Computed values

monoclinic BaZnTeO₅ [C2/c, #15] was studied in DFT-r2SCAN, where its electron band mass equals 0.37 m₀.
Within DFT-r2SCAN, stillwellite-type calcium borophosphate is found to have a band gap pressure coefficient of 33.2 meV/GPa, a calculated bandgap volume deformation potential αV of -3.56 eV, a calculated dE_g^dir/d ln V of -3.56 eV and a bulk modulus B of 107 GPa.